DFT results

WMoSi2 [P-6m2] by r²SCAN → cell volume per atom 14.8 A^3/atom